Calculated properties

- WSi2 [I4/mmm], H trapped at a vacancy of Si, H next to 1 W and 4 Si: r2SCAN+rVV10 on rescaled r2SCAN geometries (remark: not checked against measurements) Eb of interstitial H to the vacancy (no ZPE, Eb > 0 for attraction) 1.78 eV, energy released when the vacancy captures an interstitial H atom (positive if exothermic, with r²SCAN zero-point correction) 1.84 eV